hexagonal AsGaSi4 (space group #186); HSE06; HSE06 Fermi surface complexity factor for electrons: 10.6; minimum eigenvalue of the electron effective mass tensor at the HSE06 level: 0.25 m₀; HSE06 electron effective mass along the heaviest direction: 0.75 m₀; smallest HSE06 direct gap between the first and second conduction bands near the band edge: 0.03 eV; assured HSE06 conduction-band complexity factor: 10.6; assured electron density-of-states effective mass (HSE06): 1.57 m₀
orthorhombic O5Pd2Sr3 (space group #71); HSE06; HSE06 Fermi surface complexity factor for electrons: 3.9; minimum eigenvalue of the electron effective mass tensor at the HSE06 level: 0.19 m₀; HSE06 electron effective mass along the heaviest direction: 8.42 m₀; smallest HSE06 direct gap between the first and second conduction bands near the band edge: 0.65 eV; assured HSE06 conduction-band complexity factor: 3.9; assured electron density-of-states effective mass (HSE06): 1.20 m₀
orthorhombic AsGeIrPtS2 (space group #29); HSE06; HSE06 Fermi surface complexity factor for electrons: 1.7; minimum eigenvalue of the electron effective mass tensor at the HSE06 level: 0.80 m₀; HSE06 electron effective mass along the heaviest direction: 2.88 m₀; smallest HSE06 direct gap between the first and second conduction bands near the band edge: 0.16 eV; assured HSE06 conduction-band complexity factor: 1; assured electron density-of-states effective mass (HSE06): 1.07 m₀
rhombohedral barium hexafluorogermanate (space group #166); HSE06; HSE06 Fermi surface complexity factor for electrons: 1; minimum eigenvalue of the electron effective mass tensor at the HSE06 level: 0.58 m₀; HSE06 electron effective mass along the heaviest direction: 0.62 m₀; assured HSE06 conduction-band complexity factor: 1; assured electron density-of-states effective mass (HSE06): 0.58 m₀; min[E_CB2(k) − E_CB1(k)] for k near the CBM (HSE06, up to 5 eV): 3.36 eV
triclinic As8Ga9N (space group #1); HSE06; HSE06 Fermi surface complexity factor for electrons: 0.9; minimum eigenvalue of the electron effective mass tensor at the HSE06 level: 0.07 m₀; HSE06 electron effective mass along the heaviest direction: 0.08 m₀; smallest HSE06 direct gap between the first and second conduction bands near the band edge: 1.1 eV; assured HSE06 conduction-band complexity factor: 0.9; assured electron density-of-states effective mass (HSE06): 0.07 m₀
cubic GeRhTa (space group #216); HSE06; HSE06 Fermi surface complexity factor for electrons: 3.3; minimum eigenvalue of the electron effective mass tensor at the HSE06 level: 0.32 m₀; HSE06 electron effective mass along the heaviest direction: 0.32 m₀; smallest HSE06 direct gap between the first and second conduction bands near the band edge: 0.42 eV; assured HSE06 conduction-band complexity factor: 3.3; assured electron density-of-states effective mass (HSE06): 0.70 m₀
rhombohedral AlNOZn (space group #160); HSE06; HSE06 Fermi surface complexity factor for electrons: 1; minimum eigenvalue of the electron effective mass tensor at the HSE06 level: 0.26 m₀; HSE06 electron effective mass along the heaviest direction: 0.31 m₀; assured HSE06 conduction-band complexity factor: 1; assured electron density-of-states effective mass (HSE06): 0.29 m₀; min[E_CB2(k) − E_CB1(k)] for k near the CBM (HSE06, up to 5 eV): 4.89 eV
orthorhombic Al2C7N2Si7 (space group #36); HSE06; HSE06 Fermi surface complexity factor for electrons: 2.2; minimum eigenvalue of the electron effective mass tensor at the HSE06 level: 0.26 m₀; HSE06 electron effective mass along the heaviest direction: 2.01 m₀; smallest HSE06 direct gap between the first and second conduction bands near the band edge: 0.28 eV; assured HSE06 conduction-band complexity factor: 2.2; assured electron density-of-states effective mass (HSE06): 0.77 m₀
KLi2YP2 (space group P-3m1); HSE06; HSE06 Fermi surface complexity factor for electrons: 11.3; minimum eigenvalue of the electron effective mass tensor at the HSE06 level: 0.59 m₀; HSE06 electron effective mass along the heaviest direction: 2.73 m₀; smallest HSE06 direct gap between the first and second conduction bands near the band edge: 1.27 eV; assured HSE06 conduction-band complexity factor: 11.3; assured electron density-of-states effective mass (HSE06): 4.01 m₀
tolovkite (IrSbS) (space group P213); HSE06; HSE06 Fermi surface complexity factor for electrons: 4.6; minimum eigenvalue of the electron effective mass tensor at the HSE06 level: 1.41 m₀; HSE06 electron effective mass along the heaviest direction: 1.41 m₀; smallest HSE06 direct gap between the first and second conduction bands near the band edge: 0.04 eV; assured HSE06 conduction-band complexity factor: 0.2; assured electron density-of-states effective mass (HSE06): 2.22 m₀
GaSiTe (space group R-3m); HSE06; HSE06 Fermi surface complexity factor for electrons: 6.5; minimum eigenvalue of the electron effective mass tensor at the HSE06 level: 0.24 m₀; HSE06 electron effective mass along the heaviest direction: 0.26 m₀; smallest HSE06 direct gap between the first and second conduction bands near the band edge: 0.19 eV; assured HSE06 conduction-band complexity factor: 6.5; assured electron density-of-states effective mass (HSE06): 0.88 m₀
CdHfF6 (space group Fm-3m); HSE06; HSE06 Fermi surface complexity factor for electrons: 1; minimum eigenvalue of the electron effective mass tensor at the HSE06 level: 0.64 m₀; HSE06 electron effective mass along the heaviest direction: 0.64 m₀; smallest HSE06 direct gap between the first and second conduction bands near the band edge: 1.78 eV; assured HSE06 conduction-band complexity factor: 1; assured electron density-of-states effective mass (HSE06): 0.62 m₀
2H-LiNbSe2; HSE06; HSE06 Fermi surface complexity factor for electrons: 5.9; minimum eigenvalue of the electron effective mass tensor at the HSE06 level: 0.41 m₀; HSE06 electron effective mass along the heaviest direction: 0.62 m₀; smallest HSE06 direct gap between the first and second conduction bands near the band edge: 0.57 eV; assured HSE06 conduction-band complexity factor: 5.9; assured electron density-of-states effective mass (HSE06): 1.73 m₀
Bi2Te3 (space group R-3m); HSE06; HSE06 Fermi surface complexity factor for electrons: 8.4; minimum eigenvalue of the electron effective mass tensor at the HSE06 level: 0.09 m₀; HSE06 electron effective mass along the heaviest direction: 0.31 m₀; smallest HSE06 direct gap between the first and second conduction bands near the band edge: 0.47 eV; assured HSE06 conduction-band complexity factor: 8.4; assured electron density-of-states effective mass (HSE06): 0.50 m₀
Ba3MgCd5As6 (space group P31m); HSE06; HSE06 Fermi surface complexity factor for electrons: 0.9; minimum eigenvalue of the electron effective mass tensor at the HSE06 level: 0.12 m₀; HSE06 electron effective mass along the heaviest direction: 0.18 m₀; smallest HSE06 direct gap between the first and second conduction bands near the band edge: 0.25 eV; assured HSE06 conduction-band complexity factor: 0.9; assured electron density-of-states effective mass (HSE06): 0.12 m₀
CaCuP (space group P63/mmc); HSE06; HSE06 Fermi surface complexity factor for electrons: 6.3; minimum eigenvalue of the electron effective mass tensor at the HSE06 level: 0.68 m₀; HSE06 electron effective mass along the heaviest direction: 0.76 m₀; smallest HSE06 direct gap between the first and second conduction bands near the band edge: 0.08 eV; assured HSE06 conduction-band complexity factor: 6.3; assured electron density-of-states effective mass (HSE06): 2.51 m₀
trigonal Ag2MgTe2 (space group #164); HSE06; HSE06 Fermi surface complexity factor for electrons: 6.4; minimum eigenvalue of the electron effective mass tensor at the HSE06 level: 0.22 m₀; HSE06 electron effective mass along the heaviest direction: 0.24 m₀; smallest HSE06 direct gap between the first and second conduction bands near the band edge: 1.85 eV; assured HSE06 conduction-band complexity factor: 2.5; assured electron density-of-states effective mass (HSE06): 0.37 m₀
SrCdO2 (space group Fd-3m); HSE06; HSE06 Fermi surface complexity factor for electrons: 1; minimum eigenvalue of the electron effective mass tensor at the HSE06 level: 0.30 m₀; HSE06 electron effective mass along the heaviest direction: 0.30 m₀; smallest HSE06 direct gap between the first and second conduction bands near the band edge: 2.38 eV; assured HSE06 conduction-band complexity factor: 1; assured electron density-of-states effective mass (HSE06): 0.29 m₀